gas-phase ion-pair formation e⁻ + Ru(allyl)Cl(CO)2 → Ru(allyl)(CO)2⁺ + Cl⁻ + e⁻
functional: B2GP-PLYP-D3(BJ)//ωB97X-D3(BJ)
remark: not checked against measurements
thermochemical threshold at 0 K: 6.91 eV

gas-phase dissociative electron attachment e⁻ + SnMe3(CH2tBu) → SnMe3⁻ + CH2tBu
functional: B2GP-PLYP-D3(BJ)//ωB97X-D3(BJ)
remark: not checked against measurements
thermochemical threshold at 0 K: 1.31 eV

gas-phase dissociative ionization e⁻ + BCl2(NEtMe) → BCl2 + NEtMe⁺ (rearranged) + 2 e⁻
functional: r2SCAN-D4//ωB97X-D3(BJ)
remark: not checked against measurements
thermochemical threshold at 0 K: 10.29 eV

gas-phase DI channel e⁻ + InF$_{2}$Cl → 2e⁻ + InF$_{2}$⁺ + Cl
functional: CCSD(T)//ωB97X-D3(BJ)
remark: not checked against measurements
thermochemical threshold at 0 K: 12.63 eV

Cl⁻ formation from gaseous NbOCl$_{2}$ by electron-induced ion-pair dissociation, leaving NbOCl⁺
functional: ωB97M-V//ωB97X-D3(BJ)
remark: not checked against measurements
thermochemical threshold at 0 K: 9.12 eV

the gas-phase dissociative ionization e⁻ + MoCpMe2 → MoMe2 + Cp⁺ + 2 e⁻
functional: PBE0-D3(BJ)//ωB97X-D3(BJ)
remark: not checked against measurements; a ground state's spin is unsure
thermochemical threshold at 0 K: 11.43 eV

electron-impact ion-pair formation from gas-phase SeCl(NCO) yielding SeCl⁺ and NCO⁻
functional: CCSD(T)//ωB97X-D3(BJ)
remark: not checked against measurements
thermochemical threshold at 0 K: 8.24 eV

the gas-phase dissociative ionization e⁻ + GeH2(tBu) → GeH2 + tBu⁺ + 2 e⁻
functional: PBE0-D3(BJ)//ωB97X-D3(BJ)
remark: not checked against measurements
thermochemical threshold at 0 K: 8.53 eV

the gas-phase ion-pair formation e⁻ + BCl3(thf) → BCl2(thf)⁺ + Cl⁻ + e⁻, thf: tetrahydrofuran
functional: ωB97M-V//ωB97X-D3(BJ)
remark: not checked against measurements
thermochemical threshold at 0 K: 6.25 eV

gas-phase dissociative ionization e⁻ + Co(MeCp)H → CoH⁺ + MeCp + 2 e⁻
functional: r2SCAN-D4//ωB97X-D3(BJ)
remark: not checked against measurements
thermochemical threshold at 0 K: 11.37 eV

gas-phase dissociative ionization e⁻ + SnH3Et → SnH3 + C2H5⁺ + 2 e⁻
functional: CCSD(T)//ωB97X-D3(BJ)
remark: not checked against measurements
thermochemical threshold at 0 K: 10.86 eV

the gas-phase ion-pair formation e⁻ + MnO(OH)2 → Mn(OH)2⁺ + O⁻ + e⁻
functional: ωB97M-V//ωB97X-D3(BJ)
remark: not checked against measurements; unsure, as CCSD(T) disagrees
thermochemical threshold at 0 K: 10.66 eV